Compound, System, Theory, Remark, Result
bare GaN(10-10), "O atom (bonded to 2 O) of intact adsorbed O3, coverage 1.01 per nm²", r2SCAN on r2SCAN+rVV10 geometries, "at best metastable, as a reacted form is lower; less sure, as electrons probably drifted into a level that the hole pulls down", "Bader atomic charge q(O) in the core-hole final state, hole charge counted -0.01 e; gain in QTAIM electron population of the adsorbate due to the core hole (exaggerates the charge transfer) 0.49"
fluorine-terminated m-HfO2(001) with a bridging F density of 7.6 nm⁻², "surface O atom (bonded to 2 Hf, and to Ti of the adsorbate; 0.2 Å below the adsorbate-free surface's top heavy atom) beside intact adsorbed TiCl4, coverage 0.95 per nm²", r2SCAN on r2SCAN+rVV10 geometries, "one of several forms of this termination; the surface is metastable, as it has a lower form", "ground-state Bader charge of O -1.23 e; Bader atomic charge q(O) in the core-hole final state, hole charge counted -0.77 e"
hydroxylated hexagonal La2O3(0001) surface at a coverage of 10.0 OH nm⁻², "surface O atom (bonded to H and 2 La; accepting an H bond from O; 0.1 Å below the adsorbate-free surface's top heavy atom) beside reacted SiH2I2 (split into H2ISi (on O) and I (on La)), coverage 0.83 per nm²", r2SCAN on r2SCAN+rVV10 geometries, "one of several forms of this termination; the surface is metastable, as it has a lower form; other products may be lower", ground-state Bader charge of O -1.33 e
(0001)-oriented α-Al2O3 with its surface hydroxylated to 15.3 bridging OH per nm², "surface O atom (bonded to H and 2 Al, and to Al of the adsorbate; 0.1 Å above the adsorbate-free surface's top heavy atom; one of 2 alike) beside the adsorbed product of the step O-H* + AlBr3 → O-AlBr2* + HBr, coverage 0.73 per nm²", r2SCAN on r2SCAN+rVV10 geometries, the product may have lower forms, "ground-state Bader charge of O -1.54 e; Bader atomic charge q(O) in the core-hole final state, hole charge counted -0.95 e"